Computed values

| compound | space group | system | theory | calculated bandgap energy [eV] | measured |
|---|---|---|---|---|---|
| SnReMoS$_{6}$ | P3m1, trigonal | - | hybrid DFT (HSE06) | 0.00 | - |
| SrAuAl$_{2}$Ge | I4mm, tetragonal | 0.5 GPa | DFT-PBEsol | 0.00 | - |
| CO2-III | Cmce | +1.5% biaxial strain in the (010) plane | rVV10 | 6.24 | - |
| ZnS | P63mc | - | revPBE0 | 4.13 | ZnS (zincblende, F-43m): band gap 3.66 eV (300 K) |
| AlB3N3As | Pm | - | rev-vdW-DF2 | 0.00 | - |
| Al2SSe2 | Cc | +1% uniaxial strain along [001], other dimensions held | DFT (r2SCAN) | 3.21 | - |
| YBiO$_{2}$Se | Cmcm, orthorhombic | (100) in-plane biaxial strain of -1.2% | hybrid DFT (HSE06) | 2.35 | - |
| Ir3Sn4 | C2/m | -3.6% uniaxial strain along [100] | DFT (r2SCAN) | 0.00 | - |